First-principles data

HSE06 on r2SCAN geometries run on low-density a-InGaZnO4 (ρ = 4.75 g/cm³), O atom (bonded to 2 Ga and 1 Zn; 3.23 Å from the defect) at interstitial H (charge +1; as a hydroxyl; nearest metals Zn at 2.6 Å, In at 2.6 Å, In at 2.7 Å, Ga at 3.3 Å and Ga at 3.6 Å) (remark: such values missed their lab check; a learned potential made the glass; includes a lasting rearrangement of the glass) finished: ¹⁷O quadrupole coupling constant (C_Q) = 4.18 MHz
r²SCAN run on amorphous Ga-Zn-O with Ga:Zn = 2:1, O atom (bonded to 3 Ga; 2.54 Å from the defect) at interstitial H (charge +1; as a hydroxyl; nearest metals Ga at 2.4 Å, Zn at 2.5 Å, Zn at 2.5 Å, Ga at 2.7 Å and Ga at 2.8 Å) (remark: such values missed their lab check; a learned potential made the glass) finished: ¹⁷O quadrupole coupling constant (C_Q) = 5.95 MHz, asymmetry parameter η of the electric field gradient tensor = 0.20
r2SCAN with semicore states run on amorphous In-Ga-Zn oxide (In:Ga:Zn = 2:1:1), O atom (bonded to 2 In and 1 Ga at 1.87 to 2.20 Å), defect-free, quenched sample 2 (remark: such values missed their lab check; a learned potential made the glass) finished: ¹⁷O quadrupole coupling constant (C_Q) = 4.45 MHz
r²SCAN run on amorphous In-Zn-O with In:Zn = 1:3, O atom (bonded to 1 In and 4 Zn at 2.00 to 2.34 Å), quenched sample no. 2, free of defects (remark: such values missed their lab check; a learned potential made the glass) finished: ¹⁷O quadrupole coupling constant (C_Q) = 2.41 MHz, asymmetry parameter η of the electric field gradient tensor = 0.47
HSE06 on r2SCAN geometries run on amorphous In-Ga-Zn oxide (In:Ga:Zn = 5:1:3), O atom (bonded to 2 In, 1 Ga and 1 Zn; 3.06 Å from the defect) at an O vacancy (charge +2; the missing O was bonded to 3 In and 1 Ga; nearest metals In at 2.3 Å, In at 2.3 Å, Ga at 2.5 Å, In at 2.6 Å and In at 3.4 Å) (remark: such values missed their lab check; a learned potential made the glass) finished: ¹⁷O quadrupole coupling constant (C_Q) = 2.45 MHz
r²SCAN run on amorphous In-Ga-Zn-O (In:Ga:Zn = 3:1:2), O atom (bonded to 2 In and 1 Ga; to 3 In and 1 Ga without the defect; 1.92 Å from the defect) at an O vacancy (charge +2; the missing O was bonded to 2 In, 1 Ga and 1 Zn; nearest metals In at 2.1 Å, In at 2.3 Å, Ga at 2.4 Å, Zn at 2.9 Å and Ga at 3.3 Å) (remark: such values missed their lab check; a learned potential made the glass; includes a lasting rearrangement of the glass) finished: ¹⁷O quadrupole coupling constant (C_Q) = 4.06 MHz, asymmetry parameter η of the electric field gradient tensor = 0.59
LAK on r2SCAN geometries run on amorphous In-Ga-Zn-O (In:Ga:Zn = 4:1:1), O atom (neighbours Zn at 1.88 Å (which has 4 O), Zn at 1.95 Å (5 O), In at 2.10 Å (5 O); 2.62 Å from the defect) at interstitial H (charge -1; as H on metal; nearest metals In at 1.8 Å, In at 2.5 Å, In at 2.9 Å, Zn at 3.3 Å and Zn at 3.5 Å) (remark: such values missed their lab check; a learned potential made the glass; usually not the lowest form at this charge; includes a lasting rearrangement of the glass) finished: ¹⁷O quadrupole coupling constant (C_Q) = 4.22 MHz, asymmetry parameter η of the electric field gradient tensor = 0.45
HSE06 on r2SCAN geometries run on amorphous In-Ga-O with In:Ga = 1:2, O atom (bonded to 1 In and 2 Ga; 3.18 Å from the defect) at an O vacancy (charge +2; the missing O was bonded to 4 Ga; nearest metals Ga at 2.1 Å, Ga at 2.1 Å, Ga at 2.1 Å, Ga at 2.2 Å and Ga at 3.3 Å) (remark: such values missed their lab check; a learned potential made the glass) finished: ¹⁷O quadrupole coupling constant (C_Q) = 5.91 MHz